Computed values

ordered Ge2Sn0.5Si0.5N4 [Pm]
functional: revPBE
remark: doubtful: it includes the strain energy of another functional's geometry
formation energy referenced to the Pm phases of Ge2SiN4 and Ge2SnN4: 28.09 meV atom⁻¹